Compound	Symmetry	Functional	Remark	Result
MgAl2C2(10-11)/Si(111) heterojunction, lattice match 2	-	r2SCAN+rVV10 with HSE06 band edges	-	valence offset (film less substrate) -0.907 eV; conduction offset (film less substrate) 0.503 eV
ZrSiO4(100)/Ag2SiS3(10-1) heterojunction	-	r2SCAN+rVV10 with HSE06 band edges	-	valence offset (film less substrate) -3.38 eV; conduction offset (film less substrate) 0.601 eV
Co2Si(101)/RbLaS2(0001)	-	r2SCAN+rVV10	this method failed a lab check: work of separation	work of separation 0.321 J/m²
I4/mmm Mn2Au(001) on Pnma Ca2Si(100)	-	r2SCAN+rVV10 with HSE06 band edges	this method failed a lab check: a barrier's change between two metals on one substrate	electron barrier 0.420 eV; hole barrier 0.256 eV
Ni3Si(100)/CdAs2O6(10-10), lattice match 2	-	r2SCAN+rVV10	this method failed a lab check: work of separation	work of separation 3.30 J/m²
Ru(0001) in contact with La2O3(0001) (A-type sesquioxide structure)	-	r2SCAN+rVV10	this method failed a lab check: a work of adhesion's change between two substrates	work of separation 1.36 J/m²; work of adhesion (at most twice the metal's surface energy) 1.36 J/m²; contact angle 126 degrees
Dy/GaSb(001)	-	r2SCAN	-	interface energy -2.53 J/m²
BP(110)/GdScO3(100)	-	r2SCAN+rVV10	-	work of separation 1.75 J/m²; shortest distance across 1.46 Å; interface dipole 2.10 eV
P-3m1 MgAl2C2(0001) on Pm-3m SrZrO3(100)	-	r2SCAN+rVV10 with HSE06 band edges	-	valence offset (film less substrate) 2.67 eV; conduction offset (film less substrate) 0.351 eV
Fm-3m Al(111) on R-3m LaCuO2(01-12)	-	r2SCAN+rVV10	this method failed a lab check: work of separation	work of separation 1.06 J/m²
Ag(100)/MgGeO3(110)	-	r2SCAN+rVV10	-	shortest distance across 2.26 Å; interface dipole 0.250 eV
Fm-3m PbTe(100) on Fm-3m RbCl(100)	-	r2SCAN+rVV10	-	work of separation 0.351 J/m²; shortest distance across 3.43 Å; interface dipole 0.934 eV
WC(10-11)/Ga2Se3(010)	-	r2SCAN+rVV10	this method failed a lab check: work of separation	work of separation 1.99 J/m²
Al2As4Sr3	C2/c	r2SCAN+rVV10	-	volume 26.6 Å³/atom
interface between Pb3Sr and a-HfO2	-	r2SCAN	a learned potential made the glass	work function of the parted electrode 2.74 eV; unrelaxed work of separation 1.35 J/m²
YSe(100)/Al(100)	-	r2SCAN+rVV10	-	work of separation 1.69 J/m²; shortest distance across 3.19 Å; contact potential -1.48 eV